When ZnSb2 (space group C222_1) is calculated with HSE06, the calculated VBM–CBM gap is 1.17 eV.